First-principles data

ScAlN2 in P3m1, (11-20) surface, 6.7 Å film by GGA-PBE → specific surface energy 1.43 J m-2
TiPI in P3m1, free-standing 2D crystal, 4-layer slab by r²SCAN (remark: doubtful) → electron work function 3.70 eV
PtCs2Br6, slab cut parallel to the (110) plane, ~8 Å thick, outermost Br replaced by I by GGA-PBEsol → calculated minimum vertical band gap 0.908 eV
NbTaO5(0 1 0) slab in P21/m, 7.7-Å-thick slab by GGA-PBE → ionization potential 6.44 eV